## ScCu₂GaO₄ (space group P312), (0001) in-plane biaxial strain of +3%
LDA results
theoretical direct band gap: 1.553 eV

## ordered Ge₀.₅Si₀.₅O₂ (space group P4̄2₁m), +1.5% axial strain in the [001] direction
GW (G₀W₀@PBE) results
theoretical direct band gap: 5.277 eV